We ran PBEsol on CuCr2S2Te2 in Cm ((100) plane strained biaxially by -2.25%) and found that its electronic density of states near the Fermi level (within about 0.4 eV) is 0.356 states/eV per atom, its spin polarisation of the electronic states near the Fermi level is 33.89 %, its largest atomic spin magnetic moment is 2.779 μB, its strain-induced change in total energy is 7.683 meV/atom and its average of the two in-plane principal stresses (tension taken as positive) is -2.742 GPa.